Computed values

Task: estimate the RPBE + transition-state theory with r2SCAN vibrations result for Al<sub>3</sub>Y [P6<sub>3</sub>/mmc] (Y-rich by 0.2 at.%) (remark: the same calculation in r2SCAN missed its lab check on diffusion in compounds; a lower path may exist).
Answer: in-plane (basal) diffusion activation energy Q of Y at 300 °C (net atomic transport, not tracer) 2.27 eV, log10[D_Y (cm² s⁻¹)] for net mass transport, not tracer diffusion, at 100 °C, ⊥ c -33.3, log10[D_Y (cm² s⁻¹)] for net mass transport, not tracer diffusion, at 300 °C, ⊥ c -22.6 and log10[D_Y (cm² s⁻¹)] for net mass transport, not tracer diffusion, at 400 °C, ⊥ c -19.7